crystal	case	theory	remark	mean N-Ag ICOHP for added N bonded to 4 Ag [eV]	average N–Ag ICOBI of added N atoms coordinated to 4 Ag
initially bare Ag(111), after adsorbing 4.6 N per nm²	0.86 nm² cell	r2SCAN+rVV10	a rebuilt layer, which a real surface needn't reach; from a provisional projection	-2.59	0.39